First-principles data

Cr2LuKO8 in P-3m1 / r2SCAN with spin–orbit coupling / r2SCAN-calculated gap including spin-orbit effects: 2.87 eV
LaCuAgIn in F-43m / DFT-r2SCAN / heat of formation: -0.3 eV atom⁻¹
HfCoCa2O6 in P21/c / r2SCAN+U / mean atomic volume: 11 Å3/atom
AuSc in Cmcm / DFT-r2SCAN / interband ε_2 at 3 eV: 8.7 / interband ε_2 at 5 eV: 6.7
Li6NiCoC2O14P2 in Pm / r2SCAN+U shifted to the HSE06 gap / refractive index at 589 nm for light polarized along b: 1.60 / refractive index n at 25° from [100] (λ = 589 nm): 1.66 / RI at 589 nm (19° from the c axis): 1.70
Al5PtCo4 in P4/mmm / DFT-r2SCAN (remark: metallic, and in good metals electrons carry most of the heat) / ratio of bulk to shear moduli (K/G): 1.70 / longitudinal speed of sound: 6.49 km s⁻¹ / transverse acoustic velocity: 3.73 km s⁻¹ / Debye sound velocity v_D: 4.14 km s⁻¹ / T_D: 538 K / minimum lattice contribution to the thermal conductivity: 1.5 W/(m K)
Pb2P2O7 in P-1 / DFT-r2SCAN / number of 6s electrons per lead atom in filled states: 1.9 / Pb 6s-band center vs. VBM (occupied states): -4.83 eV / number of 6p electrons per lead atom in filled states: 0.8 / Pb 6p-band center vs. VBM (occupied states): -3.65 eV / number of 3p electrons per phosphorus atom in filled states: 1.1 / P 3p-band center vs. VBM (occupied states): -5.33 eV
AlGa2Sr in Pnma / DFT-r2SCAN / number of 4s electrons per gallium atom in filled states: 1.1 / occupied Ga 4s band centre relative to E_F: -6.38 eV / number of 4p electrons per gallium atom in filled states: 2.5 / occupied Ga 4p band centre relative to E_F: -2.51 eV / number of 3p electrons per aluminum atom in filled states: 2.1 / occupied Al 3p band centre relative to E_F: -3.18 eV
AlZn16Sc2 in R3m / DFT-r2SCAN / Al-site V_zz: -2.01 ×10²¹ V/m² / η_Q(Al): 0.00 / magnitude of C_Q(Al): 7.12 MHz / highest zero-field quadrupole resonance frequency of the Al nuclei: 2.14 MHz
AuYb2 in Pnma / DFT-r2SCAN / minimum ytterbium–gold bond distance d_min: 2.96 Å
ScCuLa2S5 in Pnma / r2SCAN shifted to the HSE06 gap / refractive index along the a axis at 589 nm: 2.96 / refractive index at 589 nm for light polarized along b: 3.01 / refractive index n in the crystallographic c direction at λ = 589 nm: 2.96
Co3Ir in Pmmm / DFT-r2SCAN / resistivity × MFP, worst axis: 8.73 ×10⁻¹⁶ Ω m² / spin polarization of the current: 20 %